α-Al2O3, Co_Al, charge +1, spin 1/2, about C3 symmetry, nucleus: O with 3 Al at 1.88 to 2.01 Å and 1 Co at 1.90 Å, 1.9 Å from the atom with the most spin, mean of 3 alike by r2SCAN on HSE06 geometries => quadrupole coupling eQVzz/h of ¹⁷O -4.78 MHz, net spin on the atom (in its Voronoi cell) -0.009 electrons
monoclinic O2Zr, C_O-Ca_Zr pair, charge -1, spin 1/2, on the O site with 3 Zr at a mean 2.09 Å, about C1 symmetry, nucleus: O with 3 Zr at 2.04 to 2.16 Å, 2.74 Å from the atom with the most spin by DD-PBE0 on HSE06 geometries (remark: the sign means little, as η is near 1) => quadrupole coupling eQVzz/h of ¹⁷O 0.49 MHz
monoclinic HfO2 (P21/c), N on O's site next to Y on Hf's site, charge +3, spin 1/2, on the O site with 3 Hf at a mean 2.08 Å, about C1 symmetry, nucleus: O with 1 N at 1.36 Å and 3 Hf at 2.26 to 2.36 Å, 1.36 Å from the atom with the most spin by r2SCAN on HSE06 geometries => quadrupole coupling eQVzz/h of ¹⁷O -12.2 MHz, net spin on the atom (in its Voronoi cell) 0.115 electrons
alpha-quartz O2Si (P3_221, no. 154), Ga_Si-Na_i pair, charge +1, spin 1/2, about C1 symmetry, nucleus: O with 1 Si at 1.60 Å and 1 Ga at 1.78 Å, 2.73 Å from the atom with the most spin by r2SCAN on HSE06 geometries (remark: HSE06, which gave the structure, may spread the hole too far) => quadrupole coupling eQVzz/h of ¹⁷O -4.31 MHz, net spin on the atom (in its Voronoi cell) 0.128 electrons